First-principles data

Crystal	Space group	Theory	Result
ZnAlBO4	Pnma	r2SCAN	shear modulus 94 GPa; tensile modulus 243 GPa
CdZn₃As₂Cl₂	No. 26	r2SCAN+rVV10	density 4.68 g/cm^3; decomposition energy (negative if stable) 22 meV per atom; energy of cohesion 2.53 eV/atom